According to DFT (PBEsol), InGa2Al3P6 (Cm) (+1.6% uniaxial strain along [001], other dimensions held) has a hole effective mass (harmonic mean over directions) of 0.270 m0, an E(ε) − E(0) of 1.964 meV atom⁻¹ and a tension-positive uniaxial stress of 1.946 GPa.
According to DFT-LDA, NbO4Sc (P-4m2) has a hole effective mass (harmonic mean over directions) of 1.321 m0.
According to rev-vdW-DF2, HfS3Se3Zr2 (P3m1) (-1.5% uniaxial strain along [11-20]) has a hole effective mass (harmonic mean over directions) of 0.277 m0, an E(ε) − E(0) of 2.094 meV atom⁻¹ and a tension-positive uniaxial stress of -1.840 GPa.
At the LAK level, Mo2SSe2Te (P21/m) (+1.2% biaxial strain in the (001) plane) shows a hole effective mass (harmonic mean over directions) of 0.986 m0.
According to DFT (PBE), Sc3In2N5 (I4/mmm) has a hole effective mass (harmonic mean over directions) of 0.544 m0, a Hill shear modulus of 117.6 GPa, an isotropic Young's modulus in the Voigt–Reuss–Hill (VRH) scheme of 289.9 GPa, an elastic constant C11 of 366.1 GPa and an elastic constant C12 of 67.26 GPa.
At the rev-vdW-DF2 level, Cs3I12In2Li2Rb (R3m) shows a hole effective mass (harmonic mean over directions) of 0.939 m0.
At the DFT (PBE) level, GeO2 (C2/c) (remark: doubtful) shows a hole effective mass (harmonic mean over directions) of 6.551 m0.
According to PBEsol+SOC, halite (ClNa) has a hole effective mass (harmonic mean over directions) of 1.251 m0.
According to PBE+D3(BJ), FInLiN (R3m) (remark: doubtful) has a hole effective mass (harmonic mean over directions) of 0.390 m0.
At the rSCAN level, KLiNb2O6 (C2) (remark: doubtful) shows a hole effective mass (harmonic mean over directions) of 1.771 m0.
At the DFT (r2SCAN) level, BaCaO6Ti2 (I-42m) (remark: doubtful) shows a hole effective mass (harmonic mean over directions) of 1.298 m0.
At the DFT-LDA level, Mg4O7Zn3 (Cm) (-1.5% uniaxial strain along [001]) shows a hole effective mass (harmonic mean over directions) of 1.335 m0.
According to DFT (PBEsol), GaInN2 (P3m1) (+3.6% shear strain between [0001] and [1-100]) (remark: doubtful: the gap is so narrow that the bands may be inverted) has a hole effective mass (harmonic mean over directions) of 0.136 m0.
According to mBJ, GeSc2Se2Te2 (I-4m2) (+2% biaxial strain in the (001) plane, other dimensions held) has a hole effective mass (harmonic mean over directions) of 0.279 m0.
At the PBEsol+U level, HfO2 (C2/m) (remark: doubtful) shows a hole effective mass (harmonic mean over directions) of 4.410 m0.
At the DFT (PBE) level, AgBrIK (R3m) (at 1.5 GPa) shows a hole effective mass (harmonic mean over directions) of 0.825 m0.
At the DFT (PBE) level, Cd4PbSe5 (Imm2) (+1.5% biaxial strain in the (010) plane) shows a hole effective mass (harmonic mean over directions) of 2.034 m0, an E(ε) − E(0) of 1.923 meV atom⁻¹ and an average of the two in-plane principal stresses (tension taken as positive) of 0.743 GPa.
According to DFT (PBEsol), HfKLaO4 (P4/nmm) (remark: doubtful) has a hole effective mass (harmonic mean over directions) of 6.197 m0.
At the DFT-LDA level, Mg2HgS2Se (Cm) shows a hole effective mass (harmonic mean over directions) of 0.422 m0, a Hill shear modulus of 16.84 GPa, an isotropic Young's modulus in the Voigt–Reuss–Hill (VRH) scheme of 46.14 GPa, a Voigt-Reuss-Hill Poisson ratio ν_VRH of 0.370 and a polycrystalline longitudinal elastic wave velocity v_l of 4.224 km s⁻¹.
According to DFT (PBEsol), Mg3O5Zn2 (C2/m) (-3% uniaxial strain along [001]) (remark: doubtful) has a hole effective mass (harmonic mean over directions) of 0.949 m0.
At the DFT (PBE) level, rhombohedral LaAlO3 (R-3c) shows a hole effective mass (harmonic mean over directions) of 1.636 m0.
At the DFT-LDA level, an atomically thin sheet of GeSe shows a hole effective mass (harmonic mean over directions) of 0.120 m0 and a mean 2D Young's modulus of 48.92 N/m.
According to DFT (PBEsol), S7SeSn4 (R3m) (+3.6% biaxial strain in the (0001) plane) has a hole effective mass (harmonic mean over directions) of 0.740 m0, an E(ε) − E(0) of 15.70 meV atom⁻¹ and an average of the two in-plane principal stresses (tension taken as positive) of 2.826 GPa.
At the DFT (PBEsol) level, O6SnSr2Zr (I4/m) (+1.5% biaxial strain in the (001) plane, other dimensions held) (remark: doubtful) shows a hole effective mass (harmonic mean over directions) of 2.218 m0.
At the DFT (r2SCAN) level, AgCr2K3O8 (P-3m1) (remark: doubtful) shows a hole effective mass (harmonic mean over directions) of 5.930 m0.
At the rev-vdW-DF2 level, PbBeSSe (P63mc) (remark: doubtful: the gap is so narrow that the bands may be inverted) shows a hole effective mass (harmonic mean over directions) of 0.358 m0.
At the DFT (PBE) level, Al3AsSb2 (I-4m2) shows a hole effective mass (harmonic mean over directions) of 0.174 m0.
At the DFT (PBE) level, CaGa4O7 (C2/c) (remark: doubtful) shows a hole effective mass (harmonic mean over directions) of 1.774 m0.
According to DFT (PBEsol), Al2AsP (R3m) has a hole effective mass (harmonic mean over directions) of 0.278 m0, a Hill shear modulus of 42.52 GPa, an isotropic Young's modulus in the Voigt–Reuss–Hill (VRH) scheme of 108.2 GPa, an elastic constant C11 of 144.3 GPa and an elastic constant C12 of 51.21 GPa.
According to mBJ, Cd3S3Se2Zn2 (R3m) (-4.5% uniaxial strain along [1-100]) has a hole effective mass (harmonic mean over directions) of 0.487 m0.
According to DFT (r2SCAN), BrCsGeI2 (Cm) has a hole effective mass (harmonic mean over directions) of 0.104 m0.
At the DFT (r2SCAN) level, C7Si6Sn (R3m) shows a hole effective mass (harmonic mean over directions) of 0.605 m0.